DFT results

4H-silicon carbide in P6_3mc, #186, Be substitutional on Si complexed with a F substitutional on C, 4H, q = -1, sites: C (4 Si at 1.89 Å) and Si (4 C at 1.89–1.90 Å) / DFT (r2SCAN) (remark: such values missed their lab check) / initial-state C 1s binding-energy shift from the perfect crystal (mean over 2 atoms 2.1 Å from the defect's centre) -1.34 eV / initial-state C 1s binding-energy shift from the perfect crystal (one atom 2.5 Å from the defect's centre) -1.03 eV / initial-state C 1s binding-energy shift from the perfect crystal (mean over 2 atoms 3.1 Å from the defect's centre) -0.39 eV